DFT results

Compound  Space group  Case  Theory  Remark  Result
Cu4Hg8PtGa3S16  I-4  -  DFT (r2SCAN)  -  bulk modulus 70 GPa
LuNiRu (010) surface  Imma  ISPIN = 1  DFT (r2SCAN)  -  surface energy 2.10 J/m2
Y7Zr8OsN16  P-1  -  DFT (r2SCAN)  -  calculated band gap 0.00 eV
Pd5SnTe2  I4/mmm  -  DFT (r2SCAN)  -  shear modulus 28 GPa; Young's modulus 67 GPa
BiTiNbO6  Pna21  neutral V_O defect  r2SCAN+U  -  change of the net moment by a vacancy 0.00 μB
Rb2SiS3  C2/m  -  DFT (r2SCAN)  -  bulk modulus 18 GPa
SnXe7I8F56 (001) surface  C2/m  -  r2SCAN+rVV10  perhaps lowered by a distortion  surface energy 0.16 J/m2
CdZnGa4S8  P-4  -  r2SCAN+rVV10  -  calculated band gap 2.80 eV